Computed values

| crystal | space group | system | theory | remark | result | experimental value |
|---|---|---|---|---|---|---|
| B31 NiSi | - | (001) plane strained biaxially by +1% | r²SCAN | - | electronic DOS in a window of about ±0.2 eV centered on the Fermi energy 0.236 states/eV per atom; strain energy per atom 2.556 meV/atom; mean in-plane normal stress in the tension-positive convention 3.295 GPa | - |
| monoclinic SnPb3CGe3 | Cm | - | LDA | doubtful | electronic DOS in a window of about ±0.2 eV centered on the Fermi energy 0.152 states/eV per atom | - |
| trigonal KPtS6I | P312 | (10-10) plane strained biaxially by -1.5% | PBE | - | electronic DOS in a window of about ±0.2 eV centered on the Fermi energy 0.819 states/eV per atom | - |
| hexagonal AgAu3InBi | P-6m2 | at the lattice parameters of AgCu3InBi | PBE | - | electronic DOS in a window of about ±0.2 eV centered on the Fermi energy 0.294 states/eV per atom | - |
| tetragonal AgO | P4_2/mmc | (001) plane strained biaxially by +0.75% | PBEsol | - | electronic DOS in a window of about ±0.2 eV centered on the Fermi energy 0.431 states/eV per atom; avg. Fermi velocity v_F 3.672 10⁵ m/s; strain energy per atom 0.377 meV/atom; mean in-plane normal stress in the tension-positive convention 0.815 GPa | - |
| hexagonal AgIn | P-6m2 | ε_[11-20] = -2%, uniaxial | PBEsol | - | electronic DOS in a window of about ±0.2 eV centered on the Fermi energy 0.279 states/eV per atom; avg. Fermi velocity v_F 11.59 10⁵ m/s; strain energy per atom 0.407 meV/atom; uniaxial stress (+ tensile, − compressive) 0.070 GPa | - |
| ReMoS4 | - | nanosheet, +1.6% in-plane uniaxial strain perpendicular to the shortest lattice vector, other dimensions fixed | r²SCAN | - | electronic DOS in a window of about ±0.2 eV centered on the Fermi energy 0.475 states/eV per atom | - |
| BiFeO3 | R3m | at 4 GPa | r²SCAN | - | electronic DOS in a window of about ±0.2 eV centered on the Fermi energy 0.383 states/eV per atom; spin polarization around the Fermi energy -47.62 %; max. atomic spin moment m_s 3.610 μB | BiFeO3 (R3c) at ambient pressure: ordered moment 3.75 μB (for Fe) |